Computed values

Pt (Fm-3m), under (001)[110] shear, all other stress components relaxed / r2SCAN meta-GGA (remark: a lower, probably false magnetic state was set aside; past the first instability in r2SCAN) / separation of the neighboring platinum atoms pulled apart most when sheared to 17.5% strain 3.030 angstrom